First-principles data

[LDA] Co3Ga2Sn2 (space group Cm): mean density of states in a window of roughly ±0.2 eV centred on EF = 0.960 states/eV per atom, spin polarisation near the Fermi level = -27.54 %, maximum site-projected spin moment = 0.714 μB
[LDA] Li2IrOsO6 (space group R-3): mean density of states in a window of roughly ±0.2 eV centred on EF = 0.426 states/eV per atom
[GFN1-xTB (tight binding)] Ge3C (space group R3m): mean density of states in a window of roughly ±0.2 eV centred on EF = 0.126 states/eV per atom, Hill-averaged shear modulus GH = 28.31 GPa, polycrystalline Young's modulus (Hill) = 77.14 GPa, C11 = 117.2 GPa, C12 = 87.95 GPa, C13 = 60.28 GPa
[r2SCAN] RuCuAl4 (space group P4/mmm): mean density of states in a window of roughly ±0.2 eV centred on EF = 0.315 states/eV per atom
[PBEsol] LaMoGe3 (space group P63/mmc): mean density of states in a window of roughly ±0.2 eV centred on EF = 0.378 states/eV per atom
[LDA] Hg5Se2Te3 (space group R-3m), lattice fixed to that of Cd5Se2Te3 (remark: doubtful): mean density of states in a window of roughly ±0.2 eV centred on EF = 0.481 states/eV per atom
[PBE] VSiC2 (space group P63mc): mean density of states in a window of roughly ±0.2 eV centred on EF = 0.498 states/eV per atom
[rev-vdW-DF2] WVSe2Te2 (space group P3m1), lattice fixed to that of WMoSe2Te2 (remark: doubtful): mean density of states in a window of roughly ±0.2 eV centred on EF = 0.235 states/eV per atom, spin polarisation near the Fermi level = -35.29 %